La2NiIr4Ga3 (P-4m2) by r²SCAN + SOC => orbital contribution to the Ni magnetic moment with spins oriented along the c axis 0.047 Bohr magnetons, orbital magnetic moment of nickel with spins along the a axis 0.062 Bohr magnetons